Computed values

Compound  Space group  Case  Method  Remark  Result
nickel hydride (Ni$_2$H)  No. 166  ferromagnetic order  DFT (PBE)  doubtful  density of states within about 0.4 eV of the Fermi level 1.026 states/eV per atom; spin polarisation near the Fermi level -30.83 %
zinc iron selenide (ZnFe$_2$Se$_4$)  No. 227  -  DFT (r2SCAN)  not the ground state  density of states within about 0.4 eV of the Fermi level 0.594 states/eV per atom; spin polarisation near the Fermi level 4.91 %; largest spin moment on one atom 2.440 μB
HfMo5CN5  P3m1  -2.25% biaxial strain in the (0001) plane, other dimensions held  DFT (PBE)  -  density of states within about 0.4 eV of the Fermi level 0.393 states/eV per atom; energy relative to the unstrained cell 25.61 meV/atom; mean in-plane stress, positive in tension -18.18 GPa
Y$_2$CoAl$_8$ intermetallic  No. 123  -  WC  -  density of states within about 0.4 eV of the Fermi level 0.328 states/eV per atom
tantalum niobium nitride (TaNbN$_2$)  No. 174  +3% [0001] uniaxial strain  DFT (PBEsol)  -  density of states within about 0.4 eV of the Fermi level 0.139 states/eV per atom; energy relative to the unstrained cell 16.56 meV/atom; uniaxial stress, positive in tension 15.72 GPa
Hf2Zr4CB5  P3m1  -2% uniaxial strain along [0001]  DFT (PBEsol)  -  density of states within about 0.4 eV of the Fermi level 0.504 states/eV per atom; energy relative to the unstrained cell 3.365 meV/atom; uniaxial stress, positive in tension -3.614 GPa
osmium rhodium boride (OsRh$_3$B$_8$)  No. 38  -  DFT (PBE)  -  density of states within about 0.4 eV of the Fermi level 0.409 states/eV per atom
titanium molybdenum nitride (TiMoN$_2$)  No. 9  -  optB88-vdW  -  density of states within about 0.4 eV of the Fermi level 0.410 states/eV per atom
manganese cobalt phosphide (MnCoP)  No. 62  -  DFT (LDA)  -  density of states within about 0.4 eV of the Fermi level 0.492 states/eV per atom; spin polarisation near the Fermi level -20.32 %; largest spin moment on one atom 2.836 μB
tantalum niobium tungsten carbide (Ta$_4$NbW$_3$C$_4$)  No. 6  -  DFT (r2SCAN)  -  density of states within about 0.4 eV of the Fermi level 0.351 states/eV per atom
Sr$_2$Pt$_5$Cd$_5$ intermetallic  No. 38  -  DFT (PBE)  -  density of states within about 0.4 eV of the Fermi level 0.411 states/eV per atom
Fe3Co10Pd  P3m1  -  DFT (r2SCAN)  -  density of states within about 0.4 eV of the Fermi level 0.849 states/eV per atom; spin polarisation near the Fermi level -69.12 %; largest spin moment on one atom 2.761 μB
Al$_3$Ga$_3$N$_3$As$_2$P  No. 157  -2.4% equibiaxial strain in (0001)  WC  -  density of states within about 0.4 eV of the Fermi level 0.140 states/eV per atom
NbHfCN  No. 10  -  DFT (r2SCAN)  -  density of states within about 0.4 eV of the Fermi level 0.315 states/eV per atom; energy relative to the R3m order 8.927 meV/atom
PbSiGe2  P-4m2  -3% uniaxial strain along [110]  revTPSS  -  density of states within about 0.4 eV of the Fermi level 0.156 states/eV per atom
hafnium zirconium nitride (HfZr$_2$N$_3$)  No. 187  -  DFT (PBE)  -  density of states within about 0.4 eV of the Fermi level 0.254 states/eV per atom
hafnium zirconium niobium oxide (HfZr$_2$NbO$_8$)  No. 115  -2% equibiaxial strain in (110)  DFT (PBEsol)  doubtful  density of states within about 0.4 eV of the Fermi level 0.249 states/eV per atom
titanium chromium oxide (TiCrO$_4$)  No. 31  +1.5% [010]/[001] shear strain  DFT (PBEsol)  -  density of states within about 0.4 eV of the Fermi level 0.195 states/eV per atom; spin polarisation near the Fermi level 99.77 %; largest spin moment on one atom 1.634 μB; energy relative to the unstrained cell 0.282 meV/atom; shear stress 0.579 GPa
titanium tantalum vanadium carbide (TiTa$_2$V$_5$C$_4$)  No. 156  -  DFT (r2SCAN)  -  density of states within about 0.4 eV of the Fermi level 0.527 states/eV per atom
titanium vanadium silicide (Ti$_5$V$_3$Si$_8$)  No. 65  +3% [001] uniaxial strain  DFT (PBEsol)  -  density of states within about 0.4 eV of the Fermi level 0.727 states/eV per atom; energy relative to the unstrained cell 4.970 meV/atom; uniaxial stress, positive in tension 3.841 GPa
Y$_2$CoZn$_4$Pb$_4$ intermetallic  No. 25  +2% equibiaxial strain in (010)  DFT (PBE)  -  density of states within about 0.4 eV of the Fermi level 0.510 states/eV per atom; energy relative to the unstrained cell 4.940 meV/atom; mean in-plane stress, positive in tension 1.564 GPa
HfTi3Si8  Imm2  +3% shear strain between [001] and [010]  DFT (PBE)  -  density of states within about 0.4 eV of the Fermi level 0.293 states/eV per atom; energy relative to the unstrained cell 4.939 meV/atom; shear stress 3.495 GPa
Mn$_2$IrCu intermetallic  No. 12  constrained to the Mn$_2$IrPd lattice  DFT (PBE)  doubtful: the average over energy may be far from the value at the Fermi level itself, and can even change the other way  density of states within about 0.4 eV of the Fermi level 0.974 states/eV per atom
Si7C4Ge3  Cm  -1.5% uniaxial strain along [001]  DFT (PBE)  -  density of states within about 0.4 eV of the Fermi level 0.116 states/eV per atom; energy relative to the unstrained cell 1.396 meV/atom; uniaxial stress, positive in tension -2.079 GPa
niobium aluminum carbide (Nb$_3$AlC$_2$)  No. 194  -  DFT (PBE)  -  density of states within about 0.4 eV of the Fermi level 0.300 states/eV per atom
BaMg$_{14}$Ga intermetallic  No. 38  +0.5% equibiaxial strain in (010)  DFT (LDA)  -  density of states within about 0.4 eV of the Fermi level 0.481 states/eV per atom; energy relative to the unstrained cell 0.268 meV/atom; mean in-plane stress, positive in tension 0.266 GPa
trilayer nickelate La-438  -  +2% equibiaxial strain in (001)  revPBE  doubtful  density of states within about 0.4 eV of the Fermi level 0.330 states/eV per atom; spin polarisation near the Fermi level -56.02 %
tantalum tungsten molybdenum nitride (TaWMo$_2$N$_2$)  No. 11  +1.5% [100] uniaxial strain  rev-vdW-DF2  -  density of states within about 0.4 eV of the Fermi level 0.328 states/eV per atom
GaB$_5$N$_3$P$_3$  No. 38  under 0.5 GPa pressure  GFN1-xTB (tight binding)  -  density of states within about 0.4 eV of the Fermi level 0.049 states/eV per atom
tungsten molybdenum nitride (WMoN$_2$)  No. 164  -  DFT (PBEsol)  doubtful: the cells may differ in a second way, such as a distortion that only some of them made, so their differences needn't come from the stated change  density of states within about 0.4 eV of the Fermi level 0.439 states/eV per atom
ReW$_3$S$_2$Se$_6$  No. 6  -  LAK  -  density of states within about 0.4 eV of the Fermi level 0.203 states/eV per atom
Ni3B  Pnma  at 6 GPa  DFT (PBEsol)  -  density of states within about 0.4 eV of the Fermi level 0.855 states/eV per atom